| compound | system | method | remark | result |
|---|---|---|---|---|
| a-Si3N4 with an areal density of 4.3 per nm² for NH2 and 4.3 per nm² for NH | reaction W(CO)6 → WC6O6* (in which the surface's Si-N bond parts), slab cell with a surface area of 1.16 nm² | ωB97M-V//r²SCAN+rVV10 | r2SCAN+rVV10 missed its lab check on barriers; its edge-sharing tetrahedra may be unusually reactive; one patch of a glass that a learned potential made; the slab has a lower form | ΔE‡ (from the adsorbed state) 1.43 eV; TS energy relative to separated reactants 0.80 eV |
| bare TiN(100) slab | reaction [C5H7O2]* + Ru(C6H6)(chd) → [C5H7O2]Ru(C6H6)* + chd (Ru(C6H6)(chd) = (benzene)(1,3-cyclohexadiene)ruthenium) at a full inhibitor layer of acetylacetone (enol) (bound by Hacac → C5H7O2* + ½ H2; 3.4 per nm²), slab cell with a surface area of 1.78 nm² | optB88-vdW//r²SCAN+rVV10 | not checked against measurements; from a constrained structure, not a true saddle; its electronic state is in doubt | ΔE‡ (from the adsorbed state) 5.40 eV |
| AlN(10-10) with full NH2 coverage of the surface Al sites and full H coverage of the surface N sites (one per site) | reaction N-AlMe2* + NH3 → N-AlMe(NH2)* + CH4 (co-reactant's ligand exchange; following N-H* + AlMe3 → N-AlMe2* + CH4; the grafted Al is bonded to one N and one NH2 of the surface), lateral cell area of 0.93 nm² | RPBE//r²SCAN+rVV10 | r2SCAN+rVV10 missed its lab check on barriers; a higher saddle may lie on the way | transition-state energy relative to the adsorbed state 1.15 eV; transition state energy with respect to the isolated reactants 1.17 eV; reverse reaction barrier relative to the adsorbed product state 1.99 eV |
| H-terminated Si(100)-(2×1), one H per surface dimer atom | reaction Si-H* + Hf(NEtMe)4 → Si-Hf(NEtMe)3* + HNEtMe (Hf(NEtMe)4 = tetrakis(ethylmethylamido)hafnium), slab cell with a surface area of 1.18 nm² | r²SCAN+rVV10 | this method missed its lab check on barriers; crowded by its periodic images | ΔE‡ (from the adsorbed state) 0.56 eV; TS energy relative to separated reactants -0.24 eV |
| H-covered, 2×2-reconstructed InP(001) surface | reaction Ga(C2H5)3(g) + H* → Ga(C2H5)2* + C2H6(g) (exchange with a surface group; the molecule's C atom bonds to the surface group's H atom, and the rest of the molecule stays on the surface) at a surface P atom, one H per dimer, 1.39 nm² cell | RPBE//r²SCAN+rVV10 | not checked against measurements | transition-state energy relative to the adsorbed state 0.65 eV; transition state energy with respect to the isolated reactants 0.84 eV; reverse reaction barrier relative to the adsorbed product state 1.18 eV |
| otherwise H-covered Ge(001)-2×1 | reaction Ge2H6(g) → GeH3* + GeH3* (dissociative adsorption; GeH3 goes to the Sn atom and GeH3 to the Ge atom) at the two atoms of one dimer (bare Ge and bare Sn), 2.56 nm² cell | rev-vdW-DF2//r²SCAN+rVV10 | r2SCAN+rVV10 missed its lab check on barriers; a lower path may exist | transition-state energy relative to the adsorbed state 1.15 eV; transition state energy with respect to the isolated reactants 0.66 eV; Ea,overall (largest energy increase from any state to a later one) 1.15 eV |
| clean strained Ge(001)-(2×1), ε∥ = −3.0% | reaction GeH4(g) → GeH3* + H* (dissociative adsorption) at the two atoms of one dimer (bare Ge and bare Ge), lateral cell area of 2.41 nm² | RPBE//r²SCAN+rVV10 | r2SCAN+rVV10 missed its lab check on barriers | transition-state energy relative to the adsorbed state 0.76 eV; transition state energy with respect to the isolated reactants 0.83 eV; reverse barrier 1.74 eV; Ea,overall (largest energy increase from any state to a later one) 0.83 eV |
| otherwise H-saturated Si(001)(2×1) | reaction PH3(g) → PH2* + H* (dissociative adsorption; PH2 goes to the Si atom and H to the Ge atom) at the two atoms of one dimer (bare Si and bare Ge), lateral cell area of 2.36 nm² | HSE06-D3(BJ)//r²SCAN+rVV10 | r2SCAN+rVV10 missed its lab check on barriers | transition-state energy relative to the adsorbed state 0.80 eV; transition state energy with respect to the isolated reactants -0.51 eV; reverse barrier 1.68 eV |
| otherwise H-terminated 4H-SiC(000-1) with bilayer steps | reaction SiCl3CH3(g) → SiCl2CH3* + Cl* (dissociative adsorption; SiCl2CH3 goes to the C atom and Cl to the Si atom) at an atom of a step's edge and a top atom bonded to it (bare Si and bare C), lateral cell area of 2.62 nm² | HSE06-D3(BJ)//r²SCAN+rVV10 | r2SCAN+rVV10 missed its lab check on barriers | transition-state energy relative to the adsorbed state 0.12 eV; transition state energy with respect to the isolated reactants -0.59 eV; reverse barrier 2.98 eV; Ea,overall (largest energy increase from any state to a later one) 0.12 eV |
| Ru (0001), bare | reaction CoCp(CO)2 → C7H4CoO2* + H* (by C-H scission; CoCp(CO)2 = dicarbonyl(cyclopentadienyl)cobalt), slab cell with a surface area of 1.01 nm² | r²SCAN+rVV10 | this method missed its lab check on barriers; a lower path may exist | ΔE‡ (from the adsorbed state) 0.63 eV; TS energy relative to separated reactants -3.22 eV |
| disordered RuO2 layer on Ru(0001), with 3.8 OH per nm² (a model of ruthenium's native oxide) | reaction O-H* + MoOCl4 → O-MoOCl3* + HCl, 1.57 nm² cell | r²SCAN+rVV10 | this method missed its lab check on barriers; includes a rearrangement of the surface; its electronic state is in doubt; one patch of a glass that a learned potential made; other bonds change too | ΔE‡ (from the adsorbed state) 0.86 eV |
| W native oxide, modeled as a-WO3 with 4.1 OH/nm² | reaction O-H* + HfI4 → O-HfI3* + HI, slab cell with a surface area of 1.46 nm² | rev-vdW-DF2//r²SCAN+rVV10 | r2SCAN+rVV10 missed its lab check on barriers; one patch of a glass that a learned potential made | ΔE‡ (from the adsorbed state) 0.59 eV; TS energy relative to separated reactants -0.48 eV |